Calculated properties

| Formula | Method | Result |
|---|---|---|
| the gas-phase protolysis Mo(CH2CHCH2)Cp(CO)2 + HCl → MoCpCl(CO)2 + CH3CHCH2 | ωB97X-D3(BJ) | entropy change at 298 K and 1 bar from the separated reactants to the singlet activated complex of step 2 of 2 -142.7 J/(mol K); zero-point energy contribution to the transition-state enthalpy relative to the separated reactants (singlet pathway, step 2 of 2) 10.2 kJ/mol |
| formation of MoO2I and CH3I from MoO2I2 and CH3 via gas-phase abstraction | ωB97X-D3(BJ) | transition-state entropy at 298 K and 1 bar (relative to the separated reactants, doublet path) -118.5 J/(mol K); zero-point contribution to the transition-state enthalpy (relative to the separated reactants, doublet path) 8.1 kJ/mol |